Calculated properties

compound & symmetry & functional & result \\
\hline
Li2SnGeS4 & Cm & PBEsol & density 3.39 g/cc \\
CaBeC & P21/c & r²SCAN+rVV10 & density 2.66 g/cc; cohesion energy 4.76 eV/atom \\
RbCu$_{3}$Br$_{4}$ & R32 & r²SCAN+rVV10 & density 4.85 g/cc; cohesion energy 3.14 eV/atom \\
LaNi$_{4}$Al & Cmmm & r2SCAN & density 7.58 g/cc; E$_{hull}$ (compound itself excluded from the hull) -17 meV/atom; cohesion energy 4.76 eV/atom; electronic density of states at the Fermi level N(E$_{F}$) 0.37 per eV per atom \\